DFT (r2SCAN) run on ZnNi2 in #10 finished: net magnetic moment μ = 0.21 Bohr magnetons per atom
DFT (r2SCAN) run on Cu4Pt5Ni in #123 finished: net magnetic moment μ = 0.18 Bohr magnetons per atom
DFT (r2SCAN) run on Rb2Pu3O14Se2 in #2 finished: net magnetic moment μ = 0.29 Bohr magnetons per atom
r²SCAN+rVV10 run on Mn2YbSb2 in #164 finished: net magnetic moment μ = 0.00 Bohr magnetons per atom
DFT (r2SCAN) run on Np2NiCsS4 in #63 finished: net magnetic moment μ = 0.88 Bohr magnetons per atom
r²SCAN+U run on WLaRa2O6 in #166 finished: net magnetic moment μ = 0.00 Bohr magnetons per atom
DFT (r2SCAN) run on TcRaF6 in #166 finished: net magnetic moment μ = 0.00 Bohr magnetons per atom
DFT (r2SCAN) run on Fe3Ti in #123 finished: net magnetic moment μ = 1.36 Bohr magnetons per atom
DFT (r2SCAN) run on In3Ni12Ta in #123 finished: net magnetic moment μ = 0.11 Bohr magnetons per atom
DFT (r2SCAN) run on InVHf2 in #123 finished: net magnetic moment μ = 0.42 Bohr magnetons per atom
DFT (r2SCAN) run on ZnCoFeGe in #119 finished: net magnetic moment μ = 0.00 Bohr magnetons per atom
DFT (r2SCAN) run on MoMnFe4 in F-43m finished: net magnetic moment μ = 2.02 Bohr magnetons per atom